DFT results

Within r²SCAN, the (01-12) surface of CaPdF6 (#148) (F-terminated, with 2 F beneath) is found to have a surface formation energy of 0.36 J/m^2.
The (100) surface of Sc2MgTi (#123) (MgTi-terminated, with 2 Sc beneath) was studied in r²SCAN, where its work function φ equals 3.40 eV.
Within r²SCAN, the (110) surface of cubic strontium magnesium tungstate (terminated by 2 O, with Sr2MgWO2 beneath) is found to have an occupied surface-state level above the bulk VBM of 0.33 eV and a tensile surface stress τ averaged over in-plane directions of 0.1 N/m.
Within r2SCAN+rVV10, the (0001) surface of SrHfSb2 (R-3m) (ending in half a plane of Sr over Sb) is found to have a surface formation energy of 1.15 J/m^2.